Calculated properties

Ag2AuSb3 (Fmm2), on the lattice of AuAg2In3 / LAK (remark: doubtful) / DOS near EF (about ±0.2 eV): 0.396 states/eV per atom
WNbSSe3 (P3m1), -2% biaxial strain in the (0001) plane / PBE+D3(BJ) / length of lattice vector a: 3.246 Å / unit cell dimension c: 12.61 Å / theoretical density: 7.876 g/cm3 / mean nearest-neighbour (NN) spacing: 2.510 Å / shortest Nb–neighbor distance in the first coordination shell: 2.562 Å / distance from Nb to its farthest first-shell neighbor: 2.565 Å
Pt2In (Fd-3m) / PBE / isotropic Poisson ratio (VRH): 0.407 / longitudinal sound speed in the polycrystalline material: 3.532 km s⁻¹ / polycrystalline shear wave velocity: 1.399 km s⁻¹ / elastic-constant Debye temperature TD: 178.3 K
BaSrTi2O6 (BST50) (Cm), +2% biaxial strain in the (001) plane / MACE-MPA-0+D3(BJ) (machine-learned potential) / minimum optical phonon frequency ω_min at the Γ point (imaginary modes negative): 89.66 cm⁻¹
Rh3Pb2S2 (R-3m), +1% biaxial strain in the (0001) plane / PBEsol / length of lattice vector a: 5.770 Å / unit cell dimension c: 13.68 Å / theoretical density: 9.942 g/cm3 / mean nearest-neighbour (NN) spacing: 2.467 Å / shortest Rh–neighbor distance in the first coordination shell: 2.311 Å / distance from Rh to its farthest first-shell neighbor: 2.311 Å [experimental value: unstrained Rh3Pb2S2 (rhodplumsite, R-3m): a = 5.73 Å; unstrained Rh3Pb2S2 (rhodplumsite, R-3m): density 9.74 g/cm³]
CuSb4AlTe8 (C2/m), -2% uniaxial strain along [010] / rev-vdW-DF2 / strain energy: 1.798 meV atom⁻¹ / axial stress under uniaxial loading (tensile positive): -1.040 GPa
Sc2Ge2S5 (P-3m1) / LAK / calculated energy gap: 1.33 eV
Sr2RuNbO6 (P4/mmm), +2% uniaxial strain along [110], other dimensions held / PW91 / calculated energy gap: 0.00 eV
Y3Sc4N7 (C2/m) / r2SCAN / hole effective mass (harmonic mean over directions): 0.365 m_e
Pb2WMoO8 (I-4) / HSE06@PBE (remark: doubtful: the step to a band edge, which was taken from another method's bands, may not hold here) / calculated energy gap: 4.33 eV
Hf2Au (I4/mmm) / r2SCAN / minimum optical phonon frequency ω_min at the Γ point (imaginary modes negative): 80.74 cm⁻¹
MnCdS2 (Cm) / PET-OMat-S (machine-learned potential) / compression modulus: 56 GPa